Computed values

Sc in place of one Ir atom 0.7 Å below the stepped Ir(211) surface / r2SCAN+rVV10 on rescaled rev-vdW-DF2 geometries (remark: the same calculation in rev-vdW-DF2 missed its lab check on pure metals) / E_sub (Sc replacing Ir, solid Sc and Ir as references): -3.24 eV / energy of the impurity at this site relative to the same kind of site 4.6 Å deep (negative means more stable here): -1.15 eV
α-quartz SiO2(10-10) at 7.6 vicinal silanol groups/nm², etch step (*O)2Si(OH)2 + H2O(g) → (*O)Si(OH)3 + *OH (H2O breaking the Si-O back bond, with a neighbouring group of the surface as the proton's relay; once the site has reacted with 1 H2O), supercell cross-section 1.31 nm² / r2SCAN+rVV10 (remark: this method missed its lab check on barriers; a higher saddle may lie on the way) / Ea (from the adsorbed state): 1.63 eV / barrier height relative to the separated reactants: 0.95 eV / Ea (reverse): 0.97 eV
monoclinic HfO2(001) after amination, bearing bridging NH2 at 3.8 nm⁻² and bridging OH at 3.8 nm⁻², band of the Mo-O stretch of O bonded to Hf and Mo (mixed with the wag of NH2 bonded to two Hf; one mode per cell) at the reacting site after the step N-H* + MoO2Cl2 → N-MoO2Cl* + HCl, supercell cross-section 1.1 nm² / DFT (PBEsol) (remark: not checked against measurements; the product may have lower forms; rough, from few k-points) / integrated IR absorption intensity per cell, summed over both in-plane polarisations: 410 km/mol
regular As-As bond with added NH near the interface of Al2O3 on As-terminated In0.5Ga0.5As(001), in the In0.5Ga0.5As, 1.2 Å away from interface 1 with Al2O3, top (001) face, arsenic termination / hybrid DFT (HSE06) (remark: one site in one model; a lower structure may be missing; includes a wider rearrangement of the stack; this method missed its lab check) / defect transition level (+1/0) above EV of In0.5Ga0.5As: 0.02 eV